Calculated properties

r2SCAN+D3(BJ)-ATM gives orthorhombic CO2 [Pbcn] a computed band gap Eg of 7.34 eV.

rMS-RPBEl predicts that rock-salt SnSe [Fm-3m] ((111) in-plane biaxial strain of +2.25%) has a ΔE vs. the undeformed cell of 6.401 meV atom⁻¹ and an average in-plane stress (tensile positive) of 1.669 GPa.

MACE-MPA-0+D3(BJ) (machine-learned potential) predicts that orthorhombic Zn2OCl2 [Fddd] (+1.5% [001] uniaxial strain) has a cell volume per atom of 17.1 A^3/atom.

PET-OMat-S (machine-learned potential) predicts that orthorhombic LaPtGa2 [Cmmm] has a frequency of the lowest Γ-point optical mode (negative values denote imaginary frequencies) of 36.30 1/cm.

CHGNet 0.3.0 (machine-learned potential) predicts that MnPb4 [Fmmm] (-2% biaxial strain in the (001) plane) (remark: not the ground state) has a ΔE vs. the undeformed cell of 3.414 meV atom⁻¹ and an average in-plane stress (tensile positive) of -0.980 GPa.

WC predicts that tetragonal Sc3ZrPd2 [P4/mmm] has a D(E) averaged from about 0.2 eV below to about 0.2 eV above EF of 0.980 states/eV per atom.

r2SCAN-L predicts that ZrNbCAs [P63mc] (remark: doubtful: it includes the strain energy of another functional's geometry) has a total energy minus that of the P-3m1 configuration in which 10% of pairs are unlike of 0.749 meV atom⁻¹.

PBEsol predicts that rhombohedral BaSrSbI [R3m] has a cell volume per atom of 41.0 A^3/atom.

HSE06 gives cubic W3Au [Pm-3n] (remark: doubtful) a D(E) averaged from about 0.2 eV below to about 0.2 eV above EF of 0.652 states/eV per atom.

HSE06+D3 predicts that triclinic C10H6Br2N4 [P-1] has a cell volume per atom of 12.7 A^3/atom.

PBEsol gives orthorhombic NiAgF4 [Cmmm] a magnetic moment of 0.18 μ_B/atom.

r2SCAN+D3(BJ) predicts that monoclinic MoW3Te8 [Pm] has a D(E) averaged from about 0.4 eV below to about 0.4 eV above EF of 0.236 states/eV per atom.